Simulation summary

Formula & System & Theory & Remark & ⁶⁷Zn quadrupolar coupling constant C_Q [MHz] \\
\hline
amorphous Ga-Zn oxide (Ga:Zn = 1:5) & Zn atom (bonded to 4 O; to 5 O without the defect; 2.35 Å from the defect) at an O vacancy (charge 0; the missing O was bonded to 4 Zn; nearest metals Zn at 1.6 Å, Zn at 1.7 Å, Zn at 1.9 Å, Zn at 2.4 Å and Zn at 3.1 Å) & HSE06 on r2SCAN geometries & such values missed their lab check; a learned potential made the glass & 18.8 \\
amorphous ternary oxide containing gallium and zinc in a mole ratio of 1 to 1 & Zn atom (bonded to 4 O; 2.60 Å from the defect) at interstitial H (charge +1; as a hydroxyl; nearest metals Ga at 2.4 Å, Zn at 2.6 Å, Zn at 2.9 Å, Ga at 3.2 Å and Zn at 3.2 Å) & LAK on r2SCAN geometries & such values missed their lab check; a learned potential made the glass; includes a lasting rearrangement of the glass & 31.4 \\
amorphous In-Zn oxide (In:Zn = 1:5) & Zn atom (bonded to 4 O; 3.31 Å from the defect) at an O vacancy (charge +2; the missing O was bonded to 4 Zn; nearest metals Zn at 1.7 Å, Zn at 2.4 Å, Zn at 2.7 Å, Zn at 2.9 Å and In at 3.1 Å) & LAK on r2SCAN geometries & such values missed their lab check; a learned potential made the glass; includes a lasting rearrangement of the glass & -23.3 \\